DFT results

Q: What does MACE-MPA-0 (machine-learned potential) give for Al3 Cu1 Ni2 (space group No. 156)?
A: The ΔE_f is -0.22 eV atom⁻¹.

Q: What does r²SCAN give for Zn2TlAlCl4 (space group Cm)?
A: The average of the 3 shortest interatomic distances from the Zn site is 2.859 Å.

Task: estimate the PET-OMat-S (machine-learned potential) result for C2 In1 Mg1 Ta4 (space group No. 187).
Answer: cell volume per atom 15.9 Å^3/atom

Q: What does GGA-PBEsol give for Mg3 Se4 Sn3 Te2 (space group No. 12)?
A: The ΔE_f is -0.67 eV atom⁻¹.

Task: estimate the HSE result for Hf1 Ni2 Si2 Ti1 (space group No. 160) (-1% biaxial strain in the (0001) plane).
Answer: calculated E_gap 0.94 eV

Task: estimate the PET-OMat-S (machine-learned potential) result for Be1 Cu2 Se4 Sn1 (space group No. 39).
Answer: Hill-averaged shear modulus G_H 22.17 GPa, VRH-averaged elastic modulus E 58.85 GPa, highest zone-center phonon frequency of the computed cell 497.0 cm-1, E − E(I-4 ordering) 59.45 meV atom⁻¹, Poisson's ratio ν_H in the Hill approximation 0.327 and longitudinal sound speed in the polycrystalline material 4.033 km s⁻¹

Task: estimate the SCAN result for Ba3 Se1 Si1 (space group No. 74) (remark: doubtful: it includes the strain energy of another functional's geometry).
Answer: ΔE_f -1.03 eV atom⁻¹

Q: What does r2SCAN+D4+SOC give for C6H6N2O2Te (space group No. 2) (at 1 GPa) (remark: doubtful)?
A: The m_h* (harmonic average over directions) is 1.932 m0.